Calculations on As on N's site next to Mn on Ga's site in wurtzite GaN [P63mc] (charge -1, spin 5/2, about C3v symmetry, nucleus: Mn with 3 N at 2.05 Å and 1 As at 2.35 Å, part of the defect and with the most spin) with PBEsol on HSE06 geometries (remark: not checked against measurements) yield a quadrupole coupling eQVzz/h of ⁵⁵Mn of 33.1 MHz.